Computed values

In2Zr6C3S6 in P-31m, no. 162; r2SCAN; energy of formation -1.31 eV per atom
Gd7HfV7SiO32(100) in I222, no. 23; r2SCAN; surface energy 0.92 J/m²
OsPt2Sb2As2Te2 in Pbca, no. 61, neutral antimony vacancy, Sb-rich; r2SCAN+rVV10; defect formation energy 3.61 eV
MgZnSi2P4 in I-4, no. 82; HSE06; computed least direct gap 1.99 eV